Simulation summary

reaction Ru(acac)2(CO)* → Ru(acac)2* + CO* on Ru(10-11), acac: acetylacetonate | harmonic transition-state theory on RPBE//rev-vdW-DF2 (remark: an earlier saddle may be higher; no saddle was found on the path) | base-10 logarithm of the forward reaction rate constant in s⁻¹ at 200 °C: 13.0 | base-10 logarithm of the forward reaction rate constant in s⁻¹ at 300 °C: 13.1 | base-10 logarithm of the forward reaction rate constant in s⁻¹ at 400 °C: 13.1 | log10 of the site-normalized backward rate constant in s⁻¹ at unit coverages, 300 °C: 12.5
a shorted capacitor of tetragonal (P4mm) BaTiO3 (001) between RuO2-ended SrRuO3(001) electrodes, 17 cation planes thick, ending in BaO, cubic perovskite SrRuO3 strained to fit the film, abrupt single-domain model, with Ca in place of all the outermost cations at its top interface, polarized away from the top interface, planes counted from the interface that the polarization points away from | r²SCAN+rVV10 (remark: not checked against measurements) | layer-averaged cation Bader charge (cation layer 13): 1.56 e | layer-averaged cation Bader charge (cation layer 14): 2.30 e | layer-averaged cation Bader charge (cation layer 15): 1.56 e | layer-averaged cation Bader charge (cation layer 16): 2.29 e | layer-averaged cation Bader charge (cation layer 17): 1.56 e
SiH2Cl adsorbate on a Si/Ti-terminated (131) slab of C54-type TiSi2 (bulk axes a < b < c) | rev-vdW-DF2 | shortest adsorbate-surface Si-Si bond length: 2.48 Å | minimum bond length from adsorbed-species silicon to surface titanium: 2.72 Å | minimum bond length from adsorbed-species hydrogen to surface titanium: 1.92 Å | length of the longest Si-H bond within the adsorbed species: 1.65 Å | Si–Cl bond length in the adsorbate: 2.12 Å
CHF + Br⁻ channel of DEA to gaseous CHFBr | ωB97M-V//ωB97X-D3(BJ) (remark: not checked against measurements) | 0 K thermochemical limit for the reaction: -0.58 eV
outward hopping of atomic N at the W(110) facet, N overlayer of areal density 5.3 nm⁻² (3 atoms per cell), most weakly held atom rising from its optimal site 2.15 to 4.3 Å beneath the surface to its optimal site no more than 2.15 Å beneath it, remainder left adsorbed | RPBE + harmonic transition-state theory on rescaled rev-vdW-DF2 geometries and vibrations (remark: not checked against measurements) | base-10 logarithm of the rate constant in s⁻¹ at 200 °C: 0.8 | base-10 logarithm of the rate constant in s⁻¹ at 300 °C: 3.0 | base-10 logarithm of the rate constant in s⁻¹ at 400 °C: 4.4
rs-AlN with 33.3 cation% Dy, fully relaxed Al32Dy16N48 supercell, one special quasi-random structure | HSE06 on r²SCAN+rVV10 geometries (remark: the same calculation in r2SCAN+rVV10 missed its lab check) | relative energy (wurtzite phase = 0): 325.3 meV per formula unit
wurtzite AlN with 12.5% In and 12.5% Gd on the cation sublattice, zero stress, single Al36In6Gd6N48 SQS, monodomain state | GGA-PBEsol (remark: not checked against measurements) | C11: 289 GPa | C12: 127 GPa | C13: 111 GPa | C33: 276 GPa | C44: 81 GPa
zinc-blende ZnS(110), with one H2S for each top Zn, a third of them split into SH and H, Hf atom (in C6H18HfN3; bonded to 3 N, and to 2 S of the surface) of the adsorbed product of the step S-H* + Hf(NMe2)4 → S-Hf(NMe2)3* + HNMe2, coverage = 0.82/nm2 | r²SCAN on r²SCAN+rVV10 geometries (remark: the surface is metastable, as it has a lower form; the product may have lower forms) | Bader effective charge of hafnium in the ground state: 2.28 e | Bader charge of Hf with the core hole (hole charge included): 2.23 e | core-hole-induced increase in the adsorbate's Bader electron count (overestimates CT): 0.29
HfO2(-111) (monoclinic, hydroxylated, 2.3 terminal OH nm⁻² + 2.3 bridging OH nm⁻²), C atom (bonded to H and 2 C; one of 5 alike) of intact adsorbed benzaldehyde, coverage = 0.76/nm2 | HSE06 ΔSCF on r²SCAN+rVV10 geometries (remark: not checked against measurements) | core-level C 1s binding-energy shift (relative to C bonded to H and 2 C in gaseous benzaldehyde, 1.39 and 1.39 Å from its heavy neighbours): -0.06 eV
gas-phase dissociative electron attachment e⁻ + Si(vinyl)4 → Si(vinyl)3⁻ + C2H3 | B2GP-PLYP-D3(BJ)//ωB97X-D3(BJ) (remark: not checked against measurements) | 0 K thermochemical limit for the reaction: 2.84 eV
HfCl4 adsorbed on 4H-SiC(0001), with one H on each top Si atom, coverage 1.02 per nm², intact | ωB97M-V//r²SCAN+rVV10 (remark: not checked against measurements) | adsorption energy E_ads (negative = exothermic): -0.41 eV
diamond cubic Si (Fd-3m), interstitial C next to interstitial C, charge -1, C2h symmetry, local vibrational mode: the 2nd highest of 5, shared by the defect's C and C | HSE06 at r²SCAN's lattice | harmonic frequency calculated in the 64-atom host supercell with one k-point: 1080 1/cm
amorphous Si3N4 with surface densities of 4.3 NH2 and 4.3 NH per nm², TiCl4 adsorbed on a full inhibitor layer of acetic acid (bound by AcOH + NH2* → C2H3O2* + NH3; 4.3 per nm²), less one molecule per cell,, A = 1.16 nm², P = 10 Pa | transition-state theory on ωB97M-V//r²SCAN+rVV10 (remark: not checked against measurements; one patch of a glass that a learned potential made; the slab has a lower form; with estimated vibrations) | log₁₀ of the equilibrium fractional surface coverage of the undissociated molecule at 250 °C, reactions excluded: 0.0
[Sn(C2O4)(OH)4]2- (solvent: water), octahedral, singlet, ligand bound by 2 carboxyl O; ligand, in any protonation state: oxalate | ωB97M-V/SMD//B3LYP-D4 with no outer waters | Sn partial atomic charge (IAO): 1.94 e | intrinsic atomic orbital charge on the oxalate ligand: -1.51 e | ⟨q_IAO⟩ of the OH ligands: -0.61 e | maximum hydrogen IAO charge: 0.384 e
N_O defect in amorphous InGaZnO4, site-averaged, EF at the CBM, relative to ½N2 and ½O2 | r²SCAN (remark: a learned potential made the glass; not checked against measurements, and a related check on crystals missed; a single hole may be bound too weakly) | energy required to form the defect in charge state 0: 4.62 eV
dissociation of adsorbed SiH3OC(CH3)(CHC(CH3)(O)) into acac* and SiH3* on Cu(111), acac: acetylacetonate | rev-vdW-DF2 (remark: not checked against measurements; a lower, chelated state may have been missed) | ΔE_rxn (species adsorbed separately): 0.03 eV